## (112)-oriented orthorhombic Mo$_{3}$Ta$_{2}$Mg$_{2}$N$_{8}$ surface (Cmcm)
r2SCAN results
remark: may be polar
γ$_{surf}$: 2.5 J/m^2

## grossite (Al$_{4}$CaO$_{7}$), (100)-oriented surface
r2SCAN results
γ$_{surf}$: 0.9 J/m^2

## BaIr2Si2 (I4/mmm), (001) surface, another cut
r2SCAN results
γ$_{surf}$: 1.0 J/m^2

## (211)-oriented cubic Co$_{4}$Fe$_{3}$Si surface (Im$\bar{3}$m)
r2SCAN results
γ$_{surf}$: 2.8 J/m^2

## (110)-oriented monoclinic Ti$_{5}$O surface (C2/c)
r2SCAN results
γ$_{surf}$: 2.3 J/m^2

## (11$\bar{2}$2)-oriented C14 Ru$_{2}$Y surface
r2SCAN results
γ$_{surf}$: 2.0 J/m^2

## NaSr4SiS4 (P-42m), (201) surface
r2SCAN results
γ$_{surf}$: 0.4 J/m^2

## (210)-oriented cubic Os$_{2}$TaHf$_{3}$N surface (Fd$\bar{3}$m)
r2SCAN results
γ$_{surf}$: 2.9 J/m^2

## FeGeSi30 (P1), (10-1) surface, no spin
r2SCAN results
remark: perhaps lowered by a distortion
γ$_{surf}$: 1.4 J/m^2

## (11$\bar{2}$)-oriented monoclinic Al$_{11}$Be$_{2}$Ag$_{11}$Te$_{24}$ surface (C2)
r2SCAN results
γ$_{surf}$: 0.3 J/m^2

## (20$\bar{1}$)-oriented monoclinic ZnCuLiTe$_{2}$ surface (Cm)
r2SCAN results
remark: may be polar
γ$_{surf}$: 0.2 J/m^2

## (11$\bar{2}$0)-oriented trigonal AlGa$_{2}$Ni$_{2}$ surface (P$\bar{3}$m1), treated as non-magnetic
r2SCAN results
γ$_{surf}$: 1.6 J/m^2

## (011)-oriented orthorhombic W$_{3}$Al$_{2}$N$_{6}$ surface (Cmcm)
r2SCAN results
γ$_{surf}$: 2.4 J/m^2

## Nb4Fe5Ni2Si (C2/m), (112) surface
r2SCAN results
γ$_{surf}$: 2.7 J/m^2

## (010)-oriented orthorhombic TiGeSi surface (Cmcm)
r2SCAN results
γ$_{surf}$: 1.2 J/m^2

## (01$\bar{1}$3)-oriented trigonal HfBeN$_{2}$ surface (P3m1)
PBEsol results
remark: may be polar
γ$_{surf}$: 1.8 J/m^2